Computed values

Calculations on TiZr₂HfSi₄ [Pmm2] with DFT-PBEsol yield a volume of 16.8 Å³ per atom.
Calculations on K₂SrNiN₆O₁₂ [Fm3̄] (P = 4.5 GPa) with DFT-PBEsol yield a net magnetic moment of 0.09 μB per atom.
With DFT-PBE, we obtain for ordered AlP₀.₅Sb₀.₅ [P4̄m2] (uniaxial strain ∥ [100]: +2.4%) a lowest optical phonon at the zone centre (negative if imaginary) of 99.79 cm⁻¹.
Calculations on ordered Sn₀.₅Si₀.₅O₂ [P321] with DFT-PBEsol yield a volume of 19.7 Å³ per atom.
Calculations on CdGe₂SnO₅ [P3m1] with DFT (LDA) yield a computed band gap of 0.00 eV.
Calculations on ordered In₀.₅Al₀.₅P [P3m1] with DFT (LDA) yield a mean electron effective mass of 0.34 electron masses.
With HSEsol, we obtain for La₂SiGeO₇ [Cm] a computed band gap of 5.90 eV.
Calculations on BaFe₂PAs [I4mm] with DFT-PBEsol yield a lattice constant a of 3.832 Å, a lattice constant c of 12.27 Å, a density of 6.545 g/cm³, a mean distance to the nearest neighbour of 2.428 Å, a shortest distance from Ba to its first shell of neighbours of 3.316 Å and a longest distance from Ba to its first shell of neighbours of 4.221 Å.
With PET-MAD-S 1.6 (machine-learned potential), we obtain for Sr₂HfTiO₆ [P4/mmm] (P4/mmm atomic arrangement with 67% mixed pairs) a volume of 12.9 Å³ per atom.
With rev-vdW-DF2, we obtain for AlB₅N₆ [P6̄2m] (uniaxial strain ∥ [11̄00]: +3%, transverse dimensions constant) a mean electron effective mass of 1.01 electron masses.
With DFT-PBE, we obtain for ordered Sn₀.₂Si₀.₈C [I4̄m2] (P = 10 GPa) a volume of 11.0 Å³ per atom.
Calculations on Mo₂S₂SeTe [P3m1] with DFT (LDA) yield a volume of 19.0 Å³ per atom.